Computed values

low-density amorphous InGaZnO₄ (5.24 g/cm³), O atom (bonded to 1 In, 1 Ga and 1 Zn; 3.87 Å from the defect) at interstitial H (charge -1; as H on metal; nearest metals In at 1.8 Å, In at 2.9 Å, Zn at 3.3 Å, In at 3.4 Å and Zn at 3.5 Å) by LAK on r2SCAN geometries (remark: such values missed their lab check; a learned potential made the glass; usually not the lowest form at this charge) → C_Q(¹⁷O) 3.22 MHz